DFT results

* Al4AsP3O16 (space group I-4): MACE-MPA-0 (machine-learned potential) elastic Debye temperature 404.6 K
* TaSiC2 (space group P3m1): PET-OMAD-S (machine-learned potential) (remark: without LO-TO splitting) highest zone-center phonon frequency 806 cm⁻¹
* zinc-blende InP (space group F-43m), neutral In vacancy, 32-atom cell, In-rich: PBE+D4 (remark: doubtful: it includes the strain energy of another functional's geometry) formation energy 4.55 eV
* ZnIn2S4 (space group P63mc): PBE+D3(BJ) (remark: doubtful: the gap is so narrow that the bands may be inverted) mean electron effective mass 0.11 electron masses
* (11-20) CoPdOSe surface (space group R3m, rhombohedral), t_film = 6.3 Å: LDA work function 5.26 eV
* SrCu2O3 (space group Pmmn), (100) surface, 6.0 Å film: PBEsol work function 3.92 eV
* PdNi2CoSi8 (space group Pmm2, orthorhombic): PBEsol calculated band gap 0.00 eV
* (10-10) Zr2HfN3 surface (space group P-3m1, trigonal), t_film = 8.4 Å: PBE work function 3.76 eV